First-principles data

compound, symmetry, case, method, remark, result
orthorhombic zirconium disilicide, No. 63, "unsupported 0.48-nm-thick nanosheet with (110) faces, made, 8-layer slab, Si-terminated on both sides, outermost Si–Si interlayer spacing 0.37 Å before relaxation", r2SCAN, partly reconstructed from the ideal cut, Fermi-level DOS per atom 0.294 states/(eV atom)
amorphous phase of Co50Ti50, -, "melt-quench amorphous model, starting magnetic order ferromagnetic", LDA on PBEsol geometries, a learned potential made the glass, g(E_F) 0.98 states/(eV atom)
HfSi2, Cmcm, "free-standing 1.3 nm diameter [001] nanowire, 30 atoms per repeat, as Hf10Si20", PBEsol on rescaled r2SCAN geometries, -, Fermi-level DOS per atom 0.385 states/(eV atom)
cubic elemental tantalum, No. 229, "randomly distributed substitutional Nb on Ta sites, 25.0 defects per 100 lattice sites", LDA on PBEsol geometries, -, Fermi-level DOS per atom 1.3 states/(eV atom)